First-principles data

Q: What does MEAM (force field) give for a (0 0 1) slab of Pt2Mo-type VNi2 (11.1 Å thick film)?
A: The γ_surf is 2.44 J/m^2.

Task: estimate the SCAN result for a (0 0 1) slab of orthorhombic AuCuSn2 (space group #58) (8.7 Å thick film) (remark: doubtful: it includes the strain energy of another functional's geometry).
Answer: γ_surf 0.83 J/m^2

Q: What does PBE give for a (11-20) slab of trigonal TiCoNi2Al2 (space group #156) (8.2 Å thick film)?
A: The γ_surf is 1.76 J/m^2.

Task: estimate the MACE-MPA-0 (machine-learned potential) result for a (11-20) slab of trigonal SiWN2 (space group #156) (7.2 Å thick film).
Answer: γ_surf 1.80 J/m^2

Task: estimate the PBEsol result for a (0 1 0) slab of monoclinic Bi3SbSe3Te3 (space group #8) (6.3 Å thick film).
Answer: γ_surf 0.39 J/m^2

Task: estimate the PET-OMat-S (machine-learned potential) result for a (0001) slab of rhombohedral MgCuO3 (space group #148) (9.1 Å thick film).
Answer: γ_surf 0.68 J/m^2

Task: estimate the PET-MAD-S 1.6 (machine-learned potential) result for a (10-10) slab of hexagonal cadmium telluride (space group #186) (7.9 Å thick film).
Answer: γ_surf 0.24 J/m^2

Task: estimate the PBEsol result for the (111) surface of AcH2 (space group Fm-3m) (16.9 Å film).
Answer: γ_surf 0.67 J/m^2